Computed values

| compound | symmetry | method | result |
|---|---|---|---|
| Cs3KZn2Br8 | P-3m1 | r2SCAN+rVV10 | n(Cs 5p) per atom summed over filled states 6.0; band center ε_5p − E_VBM of occupied Cs states -6.72 eV; n(K 3p) per atom summed over filled states 6.0; band center ε_3p − E_VBM of occupied K states -11.94 eV; n(Zn 3d) per atom summed over filled states 10; band center ε_3d − E_VBM of occupied Zn states -5.19 eV |
| V3OF11 | P2_1 | r2SCAN+U+rVV10 | n(V 3d) per atom summed over filled states 2.7; band center ε_3d − E_VBM of occupied V states -4.22 eV; n(O 2p) per atom summed over filled states 4.5; band center ε_2p − E_VBM of occupied O states -3.45 eV; n(F 2p) per atom summed over filled states 5.5; band center ε_2p − E_VBM of occupied F states -3.90 eV |
| Cu2PdSiS4 | I-42m | r²SCAN | n(Cu 3d) per atom summed over filled states 9.7; DOS-weighted average of E − EF over occupied Cu 3d states -2.27 eV; n(Pd 4d) per atom summed over filled states 9.1; DOS-weighted average of E − EF over occupied Pd 4d states -2.45 eV; n(Si 3p) per atom summed over filled states 2.2; n(S 3p) per atom summed over filled states 4.7 |
| Pr5GeSi2 | I4/mcm | r²SCAN | n(Pr 5d) per atom summed over filled states 2.2; DOS-weighted average of E − EF over occupied Pr 5d states -1.55 eV; n(Ge 4s) per atom summed over filled states 1.4; DOS-weighted average of E − EF over occupied Ge 4s states -8.05 eV; n(Ge 4p) per atom summed over filled states 3.1; DOS-weighted average of E − EF over occupied Ge 4p states -1.87 eV |
| VMoP2 | Pmc2_1 | r²SCAN | n(V 3d) per atom summed over filled states 4.0; DOS-weighted average of E − EF over occupied V 3d states -2.32 eV; n(Mo 4d) per atom summed over filled states 5.4; DOS-weighted average of E − EF over occupied Mo 4d states -3.11 eV; n(P 3p) per atom summed over filled states 3.5; DOS-weighted average of E − EF over occupied P 3p states -4.37 eV |
| NbV4In | F-43m | r²SCAN | n(Nb 4d) per atom summed over filled states 4.4; DOS-weighted average of E − EF over occupied Nb 4d states -1.74 eV; n(V 3d) per atom summed over filled states 4.0; DOS-weighted average of E − EF over occupied V 3d states -1.52 eV; n(In 5s) per atom summed over filled states 1.1; DOS-weighted average of E − EF over occupied In 5s states -6.73 eV |
| Sc3Co2RuSn3 | P-62m | r²SCAN | n(Sn 5s) per atom summed over filled states 1.4; DOS-weighted average of E − EF over occupied Sn 5s states -7.98 eV; n(Sn 5p) per atom summed over filled states 3.0; DOS-weighted average of E − EF over occupied Sn 5p states -3.04 eV |
| Tl3Mg2PaS6 | C2/m | r²SCAN | n(Tl 6s) per atom summed over filled states 1.8; band center ε_6s − E_VBM of occupied Tl states -4.15 eV; n(Tl 6p) per atom summed over filled states 0.9; n(Pa 6d) per atom summed over filled states 2.8; n(Pa 5f) per atom summed over filled states 1.7; band center ε_5f − E_VBM of occupied Pa states -1.32 eV |
| Ba2MnIrO6 | Fm-3m | r2SCAN+U | n(Ba 5p) per atom summed over filled states 5.9; band center ε_5p − E_VBM of occupied Ba states -11.60 eV; n(Mn 3d) per atom summed over filled states 5.1; band center ε_3d − E_VBM of occupied Mn states -2.86 eV; n(Ir 5d) per atom summed over filled states 6.1; band center ε_5d − E_VBM of occupied Ir states -5.52 eV |
| La2Cu3Zn4Ga | P-4m2 | r²SCAN | n(La 5d) per atom summed over filled states 2.6; DOS-weighted average of E − EF over occupied La 5d states -2.16 eV; n(La 4f) per atom summed over filled states 0.2; DOS-weighted average of E − EF over occupied La 4f states -1.56 eV; n(Cu 3d) per atom summed over filled states 9.8; DOS-weighted average of E − EF over occupied Cu 3d states -3.07 eV |
| C20H18O2 | P2_1/c | r2SCAN+rVV10 | n(C 2p) per atom summed over filled states 2.8; band center ε_2p − E_VBM of occupied C states -5.29 eV; n(H 1s) per atom summed over filled states 0.7; band center ε_1s − E_VBM of occupied H states -6.06 eV; n(O 2p) per atom summed over filled states 4.2; band center ε_2p − E_VBM of occupied O states -4.89 eV |
| Li3Mo(PO4)2 | C2/m | r2SCAN+U | n(Mo 4d) per atom summed over filled states 4.0; band center ε_4d − E_VBM of occupied Mo states -2.53 eV; n(P 3p) per atom summed over filled states 1.1; band center ε_3p − E_VBM of occupied P states -6.10 eV; n(O 2p) per atom summed over filled states 5.1; band center ε_2p − E_VBM of occupied O states -3.83 eV |
| Ba6MgAg2 | Immm | r²SCAN | n(Ba 5p) per atom summed over filled states 6.0; DOS-weighted average of E − EF over occupied Ba 5p states -14.60 eV; n(Ag 4d) per atom summed over filled states 9.9; DOS-weighted average of E − EF over occupied Ag 4d states -4.94 eV |
| HfZnIn | P-6m2 | r²SCAN | n(In 5p) per atom summed over filled states 2.8; DOS-weighted average of E − EF over occupied In 5p states -3.52 eV |
| Au6GaBi | P4/mmm | r²SCAN | n(Bi 6s) per atom summed over filled states 2.0; DOS-weighted average of E − EF over occupied Bi 6s states -11.12 eV; n(Bi 6p) per atom summed over filled states 3.2; DOS-weighted average of E − EF over occupied Bi 6p states -3.30 eV |
| CsLiZrS3 | Cmcm | r²SCAN | n(Cs 5p) per atom summed over filled states 6.0; band center ε_5p − E_VBM of occupied Cs states -7.62 eV; n(Zr 4d) per atom summed over filled states 2.6; n(S 3p) per atom summed over filled states 4.9; band center ε_3p − E_VBM of occupied S states -1.75 eV |
| CaCuP2 | Cmcm | r²SCAN | n(Cu 3d) per atom summed over filled states 9.7; DOS-weighted average of E − EF over occupied Cu 3d states -3.81 eV; n(P 3p) per atom summed over filled states 4.1; DOS-weighted average of E − EF over occupied P 3p states -3.81 eV |
| SrLa3Pd8 | P3m1 | r²SCAN | n(La 5d) per atom summed over filled states 2.1; DOS-weighted average of E − EF over occupied La 5d states -2.68 eV; n(La 4f) per atom summed over filled states 0.2; DOS-weighted average of E − EF over occupied La 4f states -2.38 eV; n(Pd 4d) per atom summed over filled states 9.3; DOS-weighted average of E − EF over occupied Pd 4d states -2.99 eV |
| Hf6Al6N | Fd-3m | r²SCAN | n(Hf 5d) per atom summed over filled states 3.0; DOS-weighted average of E − EF over occupied Hf 5d states -1.90 eV; n(Al 3p) per atom summed over filled states 2.3; DOS-weighted average of E − EF over occupied Al 3p states -3.52 eV; n(N 2p) per atom summed over filled states 4.1; DOS-weighted average of E − EF over occupied N 2p states -4.65 eV |
| Sc8Ru2In | Imm2 | r²SCAN | n(Sc 3d) per atom summed over filled states 1.8; DOS-weighted average of E − EF over occupied Sc 3d states -1.45 eV; n(Ru 4d) per atom summed over filled states 7.5; DOS-weighted average of E − EF over occupied Ru 4d states -2.12 eV; n(In 5s) per atom summed over filled states 1.3; DOS-weighted average of E − EF over occupied In 5s states -6.22 eV |
| cesium fluorosulfate (CsSO3F) | P2_1/c | r²SCAN | n(Cs 5p) per atom summed over filled states 6.0; band center ε_5p − E_VBM of occupied Cs states -5.30 eV; n(S 3p) per atom summed over filled states 1.3; band center ε_3p − E_VBM of occupied S states -5.80 eV; n(O 2p) per atom summed over filled states 4.9; band center ε_2p − E_VBM of occupied O states -2.45 eV |
| Sc2Pt2Ga3Si | Cm | r²SCAN | n(Sc 3d) per atom summed over filled states 1.9; DOS-weighted average of E − EF over occupied Sc 3d states -2.42 eV; n(Pt 5d) per atom summed over filled states 8.9; DOS-weighted average of E − EF over occupied Pt 5d states -4.38 eV; n(Ga 4s) per atom summed over filled states 1.1; DOS-weighted average of E − EF over occupied Ga 4s states -7.37 eV |
| Ba4Sn2F | I4/mmm | r²SCAN | n(F 2p) per atom summed over filled states 5.7; DOS-weighted average of E − EF over occupied F 2p states -7.19 eV |
| CsTlSiTe2S | C2/m | r2SCAN+rVV10 | n(Te 5s) per atom summed over filled states 1.8; band center ε_5s − E_VBM of occupied Te states -10.08 eV; n(Te 5p) per atom summed over filled states 4.5; band center ε_5p − E_VBM of occupied Te states -1.35 eV; n(S 3p) per atom summed over filled states 4.7; band center ε_3p − E_VBM of occupied S states -3.39 eV |
| Cr2FeZnN | P4/mmm | r²SCAN | n(Cr 3d) per atom summed over filled states 5.0; DOS-weighted average of E − EF over occupied Cr 3d states -2.54 eV; n(Fe 3d) per atom summed over filled states 6.7; DOS-weighted average of E − EF over occupied Fe 3d states -2.91 eV; n(Zn 3d) per atom summed over filled states 9.9; DOS-weighted average of E − EF over occupied Zn 3d states -7.64 eV |
| Nd2CoPtO6 | P21/c | r2SCAN+U | n(Nd 5d) per atom summed over filled states 1.2; band center ε_5d − E_VBM of occupied Nd states -3.68 eV; n(Co 3d) per atom summed over filled states 7.2; band center ε_3d − E_VBM of occupied Co states -2.93 eV; n(Pt 5d) per atom summed over filled states 7.7; band center ε_5d − E_VBM of occupied Pt states -3.77 eV |
| Rh4Zn3Ge | I4/mmm | r²SCAN | n(Ge 4p) per atom summed over filled states 2.9; DOS-weighted average of E − EF over occupied Ge 4p states -4.61 eV |
| Sr3P4 | Fdd2 | r2SCAN+rVV10 | n(P 3p) per atom summed over filled states 4.2; band center ε_3p − E_VBM of occupied P states -2.36 eV |
| hexagonal GST124 | - | r2SCAN+rVV10 | n(Te 5s) per atom summed over filled states 1.8; band center ε_5s − E_VBM of occupied Te states -11.46 eV; n(Te 5p) per atom summed over filled states 4.2; band center ε_5p − E_VBM of occupied Te states -2.98 eV |
| Rb2GaTiBr6 | P2_1/c | r2SCAN+U+rVV10 | n(Rb 4p) per atom summed over filled states 6.0; band center ε_4p − E_VBM of occupied Rb states -10.11 eV; n(Ga 4s) per atom summed over filled states 1.9; band center ε_4s − E_VBM of occupied Ga states -3.01 eV; n(Ga 4p) per atom summed over filled states 1.0; n(Ti 3d) per atom summed over filled states 2.5 |
| Na2PO3F | P212121 | r²SCAN | n(P 3p) per atom summed over filled states 1.1; band center ε_3p − E_VBM of occupied P states -4.50 eV; n(O 2p) per atom summed over filled states 5.1; band center ε_2p − E_VBM of occupied O states -2.15 eV; n(F 2p) per atom summed over filled states 5.6; band center ε_2p − E_VBM of occupied F states -5.33 eV |
| Mg5Ga4Bi | P4/mmm | r²SCAN | n(Bi 6p) per atom summed over filled states 3.8; DOS-weighted average of E − EF over occupied Bi 6p states -3.15 eV |